DFT results

Within DFT (r2SCAN), Cu5Pd6P (space group #71) is found to have an interband contribution to ε2 at 0.5 eV of 64, an interband contribution to ε2 at 0.75 eV of 47, an interband contribution to ε2 at 1 eV of 38, an interband contribution to ε2 at 1.25 eV of 30, an interband contribution to ε2 at 1.5 eV of 28 and an interband contribution to ε2 at 2 eV of 17.
La2CuZrO6 (space group P21/m) was studied in r2SCAN shifted to the HSE06 gap, where its n(589 nm, E ⊥ ab) equals 2.05, its real part of the refractive index for E ∥ a at 589 nm equals 2.25 and its refractive index nb at 589 nm equals 2.26.
Cd2PO5H (space group #2) was studied in DFT (r2SCAN), where its ΔE(VB1–VB2) equals 0.12 eV.
Within DFT (r2SCAN), Ga2RhGe (space group #63) is found to have a formation energy per atom of -0.30 eV atom⁻¹.
Within DFT (r2SCAN), HfTiIr (space group Imma) is found to have a reflectance (λ = 450 nm) of 50 %, a reflectance (λ = 550 nm) of 52 %, a reflectance (λ = 633 nm) of 57 % and a reflectance (λ = 650 nm) of 58 %.
SnZr4C2As (space group #187) was studied in DFT (r2SCAN), where its calculated band-gap energy equals 0.00 eV.
Within r2SCAN+rVV10, Y2Te5O13 (space group #2) is found to have a mean Bader atomic volume of yttrium of 12.2 Å^3, a mean Bader atomic volume of tellurium of 17.8 Å^3 and a mean Bader atomic volume of oxygen of 14.5 Å^3.
TcLa2O5 (space group #87) was studied in DFT (r2SCAN), where its mean Bader atomic volume of lanthanum equals 18.2 Å^3, its mean Bader atomic volume of technetium equals 12.3 Å^3 and its mean Bader atomic volume of oxygen equals 14.1 Å^3.